Within PET-MAD-S 1.6 (machine-learned potential), orthorhombic ZrTi4N5 in Immm (remark: without LO-TO splitting) is found to have a top zone-centre optical mode of 586 cm-1.

tetragonal SnTiBa2O6 in P4/mmm (-1% strain applied along the [001] axis) was studied in rigid-ion Morse (force field), where its average volume per atom equals 13.4 Å³/atom.

hexagonal Pb6S5Se in P-6m2 was studied in r²SCAN, where its average volume per atom equals 32.9 Å³/atom.

Zr2Br5Cl3 in P1 (-1.2% biaxial strain in the (010) plane) was studied in LDA, where its electron band mass equals 2.64 m_0.